DFT results

Crystal; Symmetry; Case; Theory; Remark; Isotropic ⁷³Ge hyperfine coupling a [MHz]; Axial ⁷³Ge hyperfine coupling b (A∥ = a + 2b) [MHz]
rutile GeO2; P42/mnm; vacancy of O next to a vacancy of O, charge +1, spin 1/2, about C2h symmetry, nucleus: Ge with 4 O at 1.86 to 1.97 Å, with the most spin, mean of 2 alike; DFT-HSE06; the isotropic part lacks core polarization; -584; -7.57
diamond-cubic Ge; Fd-3m; W on Ge's site, at the measured lattice, charge -1, spin 1/2, about D2d symmetry, nucleus: Ge with 1 W at 2.45 Å and 3 Ge at 2.45 to 2.46 Å, 2.45 Å from the atom with the most spin, mean of 4 alike; r2SCAN on HSE06 geometries; the isotropic part lacks core polarization; 14.3; 0.24